First-principles data

Pb₂BiNbO₆ (#12) was studied in MACE-MPA-0 (machine-learned potential), where its cell volume per atom equals 15.6 Å³/atom.
Within DFT (PBEsol), GaHfZr2N4 (P2/m) is found to have an average nearest-neighbor distance at the 6-coordinate Ga site of 2.161 angstrom.
CsFeSb (#129) (at 8 GPa) was studied in OFR2, where its magnetic moment per atom equals 0.00 Bohr magnetons per atom.
Within HSE06 hybrid DFT, Ca₂V₃O₈ (#12) is found to have a shortest bond length from Ca to its first coordination sphere of 2.305 angstrom and a maximum distance from Ca to its first-shell neighbors of 2.423 angstrom.